Zr3Cu4Si2 [P-62m, #189]
functional: r2SCAN
mean Bader basin volume (Zr): 14.1 Å³
mean Bader basin volume (Cu): 14.5 Å³
mean Bader basin volume (Si): 19.0 Å³

PbCoBr4 [Cmcm, #63]
functional: r2SCAN+U+rVV10
mean Bader basin volume (Pb): 25.7 Å³
mean Bader basin volume (Co): 14.2 Å³
mean Bader basin volume (Br): 37.9 Å³

InGaRhS4 [Imma, #74]
functional: r2SCAN
mean Bader basin volume (In): 14.6 Å³
mean Bader basin volume (Ga): 15.7 Å³
mean Bader basin volume (Rh): 14.6 Å³
mean Bader basin volume (S): 23.4 Å³

C13H15Cl2NO2 [P-1]
functional: r2SCAN+rVV10
mean Bader basin volume (C): 10.5 Å³
mean Bader basin volume (H): 4.8 Å³
mean Bader basin volume (O): 20.5 Å³
mean Bader basin volume (N): 13.4 Å³
mean Bader basin volume (Cl): 31.8 Å³

CaCoIn5 [P4/mmm]
functional: r2SCAN
mean Bader basin volume (Ca): 13.9 Å³
mean Bader basin volume (Co): 16.2 Å³
mean Bader basin volume (In): 25.6 Å³

La2Pd2Cu3 [C2/m, #12]
functional: r2SCAN
mean Bader basin volume (La): 22.4 Å³
mean Bader basin volume (Pd): 23.2 Å³
mean Bader basin volume (Cu): 16.6 Å³

La2Pt4ZnSb3 [P-4m2]
functional: r2SCAN
mean Bader basin volume (La): 22.5 Å³
mean Bader basin volume (Pt): 24.2 Å³
mean Bader basin volume (Zn): 14.4 Å³
mean Bader basin volume (Sb): 21.1 Å³

C22H18CuEr2N2O18 [P-1, #2]
functional: r2SCAN+rVV10
mean Bader basin volume (N): 12.4 Å³
mean Bader basin volume (H): 5.1 Å³
mean Bader basin volume (Er): 12.2 Å³
mean Bader basin volume (Cu): 10.1 Å³
mean Bader basin volume (C): 7.8 Å³
mean Bader basin volume (O): 15.9 Å³

Nb2Fe3Zn [P6_3/mmc, #194]
functional: r2SCAN
mean Bader basin volume (Nb): 15.2 Å³
mean Bader basin volume (Fe): 13.0 Å³
mean Bader basin volume (Zn): 13.0 Å³

ZrPtZn11 [C2/m, #12]
functional: r2SCAN
mean Bader basin volume (Zr): 16.4 Å³
mean Bader basin volume (Pt): 20.5 Å³
mean Bader basin volume (Zn): 14.1 Å³

Sr2Pt4Al3 [Cmce, #64]
functional: r2SCAN
mean Bader basin volume (Sr): 16.6 Å³
mean Bader basin volume (Pt): 28.7 Å³
mean Bader basin volume (Al): 7.7 Å³

HfCo4B [P6/mmm, #191]
functional: r2SCAN
mean Bader basin volume (Hf): 13.3 Å³
mean Bader basin volume (Co): 11.8 Å³
mean Bader basin volume (B): 7.7 Å³

NaOH [Pbcm, #57]
functional: r2SCAN
mean Bader basin volume (Na): 8.1 Å³
mean Bader basin volume (O): 17.7 Å³
mean Bader basin volume (H): 2.6 Å³

UOBr4 [I4/m, #87]
functional: r2SCAN+rVV10
mean Bader basin volume (U): 16.5 Å³
mean Bader basin volume (O): 15.3 Å³
mean Bader basin volume (Br): 37.4 Å³

W3Pt11 [Amm2, #38]
functional: r2SCAN
mean Bader basin volume (W): 12.5 Å³
mean Bader basin volume (Pt): 16.0 Å³

YHfCo2Zn [Imm2, #44]
functional: r2SCAN
mean Bader basin volume (Y): 14.6 Å³
mean Bader basin volume (Hf): 16.5 Å³
mean Bader basin volume (Co): 17.9 Å³
mean Bader basin volume (Zn): 16.9 Å³

Rb2SiTe3 [C2/m, #12]
functional: r2SCAN+rVV10
mean Bader basin volume (Rb): 31.2 Å³
mean Bader basin volume (Si): 16.2 Å³
mean Bader basin volume (Te): 54.2 Å³

Sr2PtAgIn4 [Amm2, #38]
functional: r2SCAN
mean Bader basin volume (Sr): 20.0 Å³
mean Bader basin volume (Pt): 28.5 Å³
mean Bader basin volume (Ag): 25.1 Å³
mean Bader basin volume (In): 27.3 Å³

ZrMnNiAl5 [I4mm]
functional: r2SCAN
mean Bader basin volume (Zr): 16.5 Å³
mean Bader basin volume (Mn): 17.7 Å³
mean Bader basin volume (Ni): 19.7 Å³
mean Bader basin volume (Al): 13.2 Å³

Sr3LaCo2Ta2O12 [Pm]
functional: r2SCAN+U
mean Bader basin volume (Sr): 15.9 Å³
mean Bader basin volume (La): 17.7 Å³
mean Bader basin volume (Co): 8.2 Å³
mean Bader basin volume (Ta): 8.7 Å³
mean Bader basin volume (O): 12.8 Å³

Ir4InSb12 [Im-3, #204]
functional: r2SCAN
mean Bader basin volume (Ir): 22.1 Å³
mean Bader basin volume (In): 25.0 Å³
mean Bader basin volume (Sb): 24.9 Å³

C9H9NNaO7PS [P-1, #2]
functional: r2SCAN+rVV10
mean Bader basin volume (Na): 8.8 Å³
mean Bader basin volume (C): 7.8 Å³
mean Bader basin volume (P): 4.8 Å³
mean Bader basin volume (O): 17.8 Å³
mean Bader basin volume (N): 10.6 Å³
mean Bader basin volume (H): 5.9 Å³

CaAu3Ge [P4/nmm, #129]
functional: r2SCAN
mean Bader basin volume (Ca): 14.5 Å³
mean Bader basin volume (Au): 24.2 Å³
mean Bader basin volume (Ge): 17.8 Å³

Na3Pu3SnSe8 [R-3m]
functional: r2SCAN+rVV10
mean Bader basin volume (Na): 9.6 Å³
mean Bader basin volume (Pu): 21.4 Å³
mean Bader basin volume (Sn): 18.1 Å³
mean Bader basin volume (Se): 37.2 Å³